Q: What does PET-OMAD-S (machine-learned potential) give for CaGeTe2 (P4/mmm)?
A: The formation energy is -0.82 eV/atom.

Q: What does GGA-PBEsol give for TiZr3Ni4 (Pmmm)?
A: The formation energy is -0.36 eV/atom.